DFT results

Crystal	Symmetry	Case	Functional	Remark	Result
Ca₃BaO₁₂	C2, #5	-	SevenNet-l3i5 (machine-learned potential)	-	Voigt–Reuss–Hill shear modulus 21.30 GPa; VRH Young's modulus 57.38 GPa; ν_VRH 0.347; polycrystalline longitudinal sound velocity 5.254 km/s; vt (polycrystal) 2.545 km/s; Debye temperature ΘD from the average sound velocity 351.7 K
Ti₅Ge₂Si₃	P2/m, #10	at 3 GPa	GGA-PBEsol	doubtful	near-Fermi-level density of states (DOS, window half-width ≈ 0.2 eV) 0.542 states/eV per atom
NiAg3Cu4	Pmm2	-	GGA-PBEsol	-	formation energy 0.11 eV per atom
SnTi₄SiN₂	P6̄m2, #187	-	HSE06 hybrid DFT	-	computed band gap Eg 0.00 eV
Hf₆N₆TeS₂	P3̄1m, #162	-	GGA-PBEsol	-	bulk modulus B 167 GPa
WZrS₃Se	Pm, #6	+4.5% uniaxial strain along [001], other dimensions held	r2SCAN+rVV10	-	near-Fermi-level density of states (DOS, window half-width ≈ 0.2 eV) 0.630 states/eV per atom; strain energy 18.67 meV atom⁻¹; uniaxial tensile stress (negative in compression) 6.152 GPa
ZnMgSeTe	R3m, #160	-	AM05	-	bulk modulus B 45 GPa
Sn₄SiGe₃	Pmm2, #25	-	r2SCAN meta-GGA	-	lattice parameter a 4.290 Å; length of lattice vector b 4.299 Å; c-axis lattice parameter 12.27 Å; density 5.288 g/cm^3; average nearest-neighbour interatomic distance 2.608 Å
PbGaPt₂Ca	P4/nmm, #129	-1.6% biaxial strain in the (001) plane	DFT-LDA	-	near-Fermi-level density of states (DOS, window half-width ≈ 0.2 eV) 0.480 states/eV per atom
ZnBa₂SO₆	R3̄m, #166	-	PET-MAD-S 1.6 (machine-learned potential)	-	bulk modulus B 124 GPa
CoCa₈	Fm3̄m, #225	-	r2SCAN meta-GGA	-	volume per atom 38.4 Å^3/atom
V₃MgN	Pm3̄m, #221	on the lattice of MgTi3N	r2SCAN meta-GGA	-	average nearest-neighbour interatomic distance 2.265 Å; average nearest-neighbor distance at the 2-coordinate V site 2.092 Å